Computed values

an O vacancy near the interface of Al2O3 on GaN(0001), 3.1 Å into the amorphous Al2O3 from interface 1, the Ga face, (0001), of GaN against Al2O3, at a site bonded to 3 Al
functional: TASK
remark: one site in one model; a metastable level in HSE06; not converged with the cell's size; a lower structure may be missing; the same calculation in HSE06 missed its lab check
thermodynamic charge-state transition energy (+2/+1) from the valence band top of GaN: 2.83 eV

an N dangling bond (backed by three Ga) near the interface of SiO2 on the polar faces of GaN, 1.1 Å into the GaN from interface 2, the N face, (000-1), of GaN against SiO2
functional: HISS
remark: one site in one model; the same calculation in HSE06 failed its lab check on Si and SiC
thermodynamic charge-state transition energy (0/-1) from the valence band top of GaN: 2.15 eV